DFT results

monoclinic HfO2 (P21/c), Be on Hf's site, charge -1, spin 1/2, about C1 symmetry, nucleus: Hf with 7 O at 2.03 to 2.20 Å, 2.19 Å from the atom with the most spin | DD-PBE0 on HSE06 geometries (remark: this charge is never the stable one) | net spin on the atom (in its Voronoi cell) -0.013 electrons